| formula | symmetry | theory | remark | enthalpy of mixing ΔH_mix from the P2/c end members HfTiO₄ and HfSnO₄ [meV atom⁻¹] |
|---|---|---|---|---|
| monoclinic Hf₂TiSnO₈ | P2 | hybrid DFT (HSE06) | doubtful: it includes the strain energy of another functional's geometry | 9.584 |